DFT results

Crystal & Symmetry & Case & Functional & Remark & Substitutional energy [eV] \\
\hline
RaHN & I4mm & C incorporated on the N sublattice, 1 in 8 & DFT-PBEsol & doubtful: the cell isn't fully relaxed & 3.47 \\
HInO$_2$ & P2$_1$3 & Cd incorporated on the In sublattice, 1 in 8 & DFT-r2SCAN & - & 3.26 \\
AgNCO & R-3 & S substituting for O, 1 in 6 & DFT-PBEsol & - & 0.82 \\
BaAu$_2$GaAl & Cmme & Ni incorporated on the Au sublattice (4-fold site), 1 in 12 & DFT-r2SCAN & - & 1.02 \\
1T-platinum diselenide & P$\bar{3}$m1 & Fe incorporated on the Pt sublattice, 1 in 9 & r2SCAN+rVV10 & - & 0.71 \\
Ta5As2P3 & P-6m2 & Ge substituting for As, 1 in 6 & DFT-PBEsol & - & 1.17 \\
CdZn$_2$SeTe$_2$ & Cm & P incorporated on the Te sublattice (next to 2 Cd and 2 Zn), 1 in 12 & SG4 & doubtful: it includes the strain energy of another functional's geometry & 1.13 \\
beta-GaSe & P63/mmc & Rh substituting for Se, 1 in 16 & SevenNet-l3i5+D3(BJ) (machine-learned potential) & - & 2.10 \\